Computed values

LDA predicts that SnWS2Se2 (space group P-6m2) has an electronic density of states near the Fermi level (within about 0.4 eV) of 0.350 states/eV per atom.

PBE0@PBE gives an ultrathin sheet of SnZnS2 (space group R3m) (2 layers) a theoretical lowest direct band-gap energy E_dir of 2.759 eV.

r²SCAN gives ThSc3As4 (space group Pm-3m) a cell parameter a of 5.679 Å.

r²SCAN predicts that a CoNiSi2(100) slab (space group P21) (13.2 Å film) has an electron work function of 5.0 eV.

PBE+U predicts that the (001) surface of tetragonal scheelite BiVO4 (space group I41/a) (11.6 Å film) has a valence band maximum below the vacuum level of 7.1 eV.

GGA-PBEsol gives an ultrathin sheet of NbMoS4 a cell parameter a of 3.233 Å, a lattice constant b of 5.604 Å and a height difference Δz between the highest and lowest atoms of 3.117 Å.

Experimentally, LiBiO3 (Pccn) has an optical gap of 1.63 eV (diffuse reflectance). r²SCAN gives LiBiO3 (space group R-3c) a theoretical band gap E_g of 1.0 eV.

RPBE predicts that InGaPAs (space group Cm) (remark: doubtful: so small a gap may close between the k-points) has a theoretical band gap E_g of 0.1 eV.

GGA-PBEsol gives W2MoSiGe5 (space group C2) a formation energy referenced to the C222 phases of W2MoSi6 and W2MoGe6 of 16.66 meV atom⁻¹.

LDA gives Ge3Si3N8 (space group Imm2) a CBM effective mass of 0.37 mₑ.

PBE+D3(BJ) predicts that Bi4Se3S2Te (space group Cm) (remark: doubtful: the gap is so narrow that the bands may be inverted) has a directionally averaged hole effective mass (harmonic mean) of 0.174 mₑ.

GGA-PBEsol predicts that a L10 IrV(110) slab (9.6 Å film) has a surface energy of 3.3 J/m².